At the PBE level, GaSc2BN4 [Pm, monoclinic] shows an average nearest-neighbor distance at the 4-coordinate Sc site of 2.056 Å. According to PBE, In3Na5O4 [Pmm2, orthorhombic] (ε_[010] = -0.5%, uniaxial) has a calculated E_gap of 0.00 eV.